Computed values

[PET-MAD-S 1.6 (machine-learned potential)] W5S8 (C2/m): formation energy from the elements = -0.69 eV/atom
[r²SCAN] ordered Zr0.75Ti0.25Se2 (Cmmm): formation energy from the elements = -1.36 eV/atom